Calculated properties

formula  space group  theory  remark  result
Na-Mg-Bi compound Na4MgBi2  R3m  r2SCAN+rVV10  -  r2SCAN product of volumetric thermal expansion coefficient and isothermal bulk modulus at room temperature 2.48 MPa/K; adiabatic temperature rise per unit pressure at room temperature from dispersion-corrected r2SCAN 21.1 K/GPa
lithium nickel oxide (LiNi3O4)  Pm-3m  DFT-r2SCAN  -  formation enthalpy -1.3 eV per atom
K2AgAs  Cmcm  r2SCAN+rVV10  without LO-TO splitting  highest phonon wavenumber at q = 0 (without LO–TO splitting) 228 1/cm
HgPbP2Se6  P-1  DFT-r2SCAN  -  V/N 28 Å³/atom